Calculated properties

According to r2SCAN+rVV10, butanal adsorbed on bare Co(0001) (0.84 nm² cell) has a closest C···Co contact, C of the molecule to Co of the surface of 1.99 angstrom, a closest O···Co contact, O of the molecule to Co of the surface of 2.01 angstrom, a maximum C-O bond strain in the molecule on adsorption of 14 % and a net charge of the adsorbed molecule by Bader charge analysis of -0.57 e.